Calculated properties

Within GGA-PBEsol, tetragonal ordered MgSe0.5Te0.5 (I-42d) is found to have a ΔHf of -1.01 eV atom⁻¹.
Within WC, LiMgH3 (R-3) (remark: doubtful: it includes the strain energy of another functional's geometry) is found to have a ΔHf of -0.28 eV atom⁻¹.
hexagonal TiPdGe (P-6m2) was studied in DFT-LDA (remark: doubtful: it includes the strain energy of another functional's geometry), where its ΔHf equals -0.70 eV atom⁻¹.
orthorhombic dicalcium manganate (Pbam) was studied in HSE, where its ΔHf equals -2.47 eV atom⁻¹.
Mn5Fe2Ni3 (P4/mmm) was studied in GGA-PBEsol, where its ΔHf equals 0.09 eV atom⁻¹.
Within r2SCAN-L, hexagonal YScPd (P-62m) (remark: doubtful: it includes the strain energy of another functional's geometry) is found to have a ΔHf of -0.59 eV atom⁻¹.
tetragonal MnPt7Si2 (I4/mmm) was studied in PET-OMat-S (machine-learned potential) (remark: not the ground state), where its ΔHf equals -0.59 eV atom⁻¹.
hexagonal Pd2Sn3 (P63/mmc) was studied in r²SCAN, where its ΔHf equals -0.41 eV atom⁻¹.
Y2Ag2Mg2Ga (Cm) was studied in PET-MAD-S 1.6 (machine-learned potential), where its ΔHf equals -0.33 eV atom⁻¹.
Within vdW-DF2, Sb4As2Te3Se (Cm) (remark: doubtful: it includes the strain energy of another functional's geometry) is found to have a ΔHf of 0.05 eV atom⁻¹.
Within HSE, cubic MgRh2Si (Fm-3m) (remark: doubtful: it includes the strain energy of another functional's geometry) is found to have a ΔHf of -0.98 eV atom⁻¹.
tetragonal SrCoSi (P4/nmm) was studied in mBEEF (remark: doubtful: it includes the strain energy of another functional's geometry), where its ΔHf equals -0.40 eV atom⁻¹.
monoclinic Hf3Ti2Se8Te2 (Cm) was studied in r2SCAN+D3(BJ), where its ΔHf equals -1.32 eV atom⁻¹.
monoclinic AgAuNi6In2 (Cm) was studied in SevenNet-0 (machine-learned potential), where its ΔHf equals 0.02 eV atom⁻¹.
Within MACE-MPA-0 (machine-learned potential), monoclinic Zr2Ti2N3 (C2/m) is found to have a ΔHf of -1.59 eV atom⁻¹.
Within GGA-PBEsol, Li12As2BiP (Imm2) is found to have a ΔHf of -0.65 eV atom⁻¹.
tetragonal KRh2P2 (I4/mmm) was studied in HSE (remark: doubtful: it includes the strain energy of another functional's geometry), where its ΔHf equals -0.88 eV atom⁻¹.
Within HSE, triclinic La5InSc2O12 (P1) is found to have a ΔHf of -3.37 eV atom⁻¹.
Nb2Ta3Al (R-3m) was studied in mBEEF, where its ΔHf equals 0.01 eV atom⁻¹.
Within r²SCAN, Co2MoSi3 (R3m) (remark: doubtful: it includes the strain energy of another functional's geometry) is found to have a ΔHf of -0.35 eV atom⁻¹.
monoclinic Be6Hg2MgZn3Te12 (Cm) was studied in GGA-PBEsol, where its ΔHf equals -0.30 eV atom⁻¹.
trigonal Nb3VN4 (P3m1) was studied in HSE (remark: doubtful: it includes the strain energy of another functional's geometry), where its ΔHf equals -0.80 eV atom⁻¹.
AgPSe (Pnma) was studied in HSE (remark: doubtful: it includes the strain energy of another functional's geometry), where its ΔHf equals -0.10 eV atom⁻¹.
RbZnI3 (C2/m) was studied in DFT-LDA (remark: doubtful: it includes the strain energy of another functional's geometry), where its ΔHf equals -1.29 eV atom⁻¹.
monoclinic Sr4YPt4 (C2/m) was studied in SG4 (remark: doubtful: it includes the strain energy of another functional's geometry), where its ΔHf equals -0.64 eV atom⁻¹.
Within DFT-LDA, CrB-type tantalum monoboride (remark: doubtful: it includes the strain energy of another functional's geometry) is found to have a ΔHf of -0.85 eV atom⁻¹.
A sheet of CdAt2 (R-3m) (1 layer) was studied in rVV10, where its ΔHf equals -0.49 eV atom⁻¹.
RuI3 (R-3) was studied in r2SCAN+rVV10, where its ΔHf equals -0.44 eV atom⁻¹. As measured, RuI3 (phase not stated) has a formation enthalpy of -65.7 kJ/mol (298 K).
Within HSE, monoclinic Co2NiIr2Al5 (Cm) is found to have a ΔHf of -0.86 eV atom⁻¹.
Within GGA-PBEsol, cubic U3ReO12 (Im-3m) is found to have a ΔHf of -2.63 eV atom⁻¹.
orthorhombic TiIn (Pmma) was studied in GGA-PBEsol, where its ΔHf equals -0.15 eV atom⁻¹.
Within DFT-LDA, monoclinic AlIn2GaSe2S2 (Cm) (remark: doubtful: it includes the strain energy of another functional's geometry) is found to have a ΔHf of -0.59 eV atom⁻¹.